{"compound": "C14 Laves phase LuRe2 (10-10) surface", "system": "9.2 Å thin film", "method": "HSE", "E_vac − E_F [eV]": 3.32}
{"compound": "Zn6Se5Te (10-10) surface", "space_group": "P31m, no. 157", "system": "12.1 Å thin film", "method": "GGA-PBEsol", "electron affinity (EA) [eV]": 3.79}
{"compound": "TiSi2C3", "space_group": "Cm, no. 8", "system": "neutral native C interstitial (C_i), 48-atom supercell, referenced to the pure elements", "method": "PET-OMat-S (machine-learned potential)", "defect formation energy [eV]": 1.50}
{"compound": "PdNb2S6", "space_group": "C2/m, no. 12", "method": "optB88-vdW", "atomic volume [Å^3/atom]": 19.8}
{"compound": "ScHf2NbCo8", "space_group": "R3m, no. 160", "system": "substitutional Ir on the Co site (Ir_Co) (site 2 of 4), substituted fraction x = 1/24", "method": "r²SCAN", "DOS within ~0.4 eV of E_F [states/eV per atom]": 1.230}
{"compound": "BeZn4S3Te2", "space_group": "R3m", "system": "(11-20) surface, 5.9 Å film", "method": "GGA-PBEsol", "ionisation energy [eV]": 5.51}
{"compound": "Zn4SiGeO8", "space_group": "I-4", "method": "rigid-ion Morse (force field)", "K_0 [GPa]": 137}
{"compound": "chalcopyrite AgAlSe2", "space_group": "I-42d", "system": "Pd substituting for Ag, 1 in 10", "experiment": "undoped AgAlSe2 (chalcopyrite, I-42d): band gap = 2.55 eV", "method": "HSE", "computed widest DOS gap near the Fermi level E_F [eV]": 1.742, "computed HOMO-LUMO energy gap ΔE_HL [eV]": 1.742, "cell spin magnetic moment [Bohr magnetons]": 1, "maximum site-projected spin moment [Bohr magnetons]": 0.651}
{"compound": "ordered PtIn1.5Ga0.5", "space_group": "Pn-3m, no. 224", "method": "N12", "computed bandgap energy [eV]": 0.00}
{"compound": "TaMoS2Se2", "space_group": "Pmc2_1, no. 26", "system": "two-dimensional crystal, 4-layer", "method": "SG4", "DOS within ~0.2 eV of E_F [states/eV per atom]": 0.520}
{"compound": "γ2-Mn5Al8", "space_group": "R3m", "system": "V substituting for Al (next to 9 Al and 3 Mn), 1 in 16", "method": "r²SCAN", "remark": "doubtful", "a-axis length [Å]": 12.93, "c lattice constant [Å]": 7.757, "average distance from the dopant site to its 12 nearest neighbors [Å]": 2.640, "relative change in volume per atom [%]": 0.476}
{"compound": "ZnO (11-20) surface", "space_group": "R3m, no. 160", "system": "8.1 Å thin film", "experiment": "ZnO (P63mc): ionisation energy = 7.82 eV (photothreshold)", "method": "LDA", "ionisation energy [eV]": 5.92}
{"compound": "Ir3Rh", "space_group": "P4/mmm, no. 123", "system": "neutral antisite Ir on the Rh sublattice (Ir_Rh), 32 atoms per supercell", "method": "HISS", "DOS within ~0.4 eV of E_F [states/eV per atom]": 0.680}
{"compound": "Fe2Co5Ni", "space_group": "I4/mmm", "system": "neutral Ni vacancy, 32-atom cell", "method": "TM", "DOS within ~0.4 eV of E_F [states/eV per atom]": 0.894, "spin polarisation of the electronic states near the Fermi level [%]": -62.00, "cell spin magnetic moment [Bohr magnetons]": 57.41, "maximum site-projected spin moment [Bohr magnetons]": 2.736}
{"compound": "AgCd2GaO4 (100) surface", "space_group": "I-42m, no. 121", "system": "10.2 Å thin film", "method": "HSE", "ionisation energy [eV]": 7.49}
{"compound": "Fe4CoPt2Ni", "space_group": "P4mm, no. 99", "method": "GGA-PBEsol", "elastic modulus C13 [GPa]": 186.8, "elastic modulus C33 [GPa]": 301.6, "elastic modulus C44 [GPa]": 126.7, "maximum site-projected spin moment [Bohr magnetons]": 2.854, "isotropic Poisson ratio (VRH)": 0.308, "longitudinal sound speed in the polycrystalline material [km s⁻¹]": 5.331}
{"compound": "Au6Cu5In", "space_group": "P2/m", "system": "(001) surface, 13.3 Å film", "method": "HSE", "computed bandgap energy [eV]": 0.00}
{"compound": "MgCd5S4Te2", "space_group": "Cm, no. 8", "system": "substitutional Cu on the Cd site (Cu_Cd) (site 3 of 5), substituted fraction x = 1/15", "method": "r2SCAN+D3(BJ)", "remark": "doubtful", "energy of substitution [eV]": 1.38}
{"compound": "TiGeO4", "space_group": "I41/a", "method": "DD-r2SCANH", "computed bandgap energy [eV]": 4.69}
{"compound": "YNbAsO (100) surface", "space_group": "P4/nmm, no. 129", "system": "9.8 Å thin film", "method": "GGA-PBEsol", "E_vac − E_F [eV]": 3.78}
{"compound": "Ta2Ru", "space_group": "Cmcm, no. 63", "system": "neutral antisite Ta on the Ru sublattice (Ta_Ru), Ru-rich case, periodic cell with 36 atoms", "method": "PET-MAD-S 1.6 (machine-learned potential)", "defect formation energy [eV]": 1.16}
{"compound": "Co2Pt2NiAl", "space_group": "P4mm", "method": "GGA-PBEsol", "atomic volume [Å^3/atom]": 12.4}
{"compound": "Fe2Co2Pd", "space_group": "I4/mmm, no. 139", "method": "GGA-PBEsol", "DOS within ~0.2 eV of E_F [states/eV per atom]": 0.814, "spin polarisation of the electronic states near the Fermi level [%]": -44.71, "polycrystalline shear modulus in the Voigt-Reuss-Hill approximation [GPa]": 86.39, "Young's modulus (Voigt–Reuss–Hill average) [GPa]": 227.8, "elastic modulus C11 [GPa]": 287.4, "elastic modulus C12 [GPa]": 145.6}
{"compound": "B4P2AsSb", "space_group": "R3m, no. 160", "system": "neutral Sb-site vacancy (V_Sb), 72-atom supercell, referenced to the pure elements", "method": "MACE-MPA-0 (machine-learned potential)", "defect formation energy [eV]": 0.20}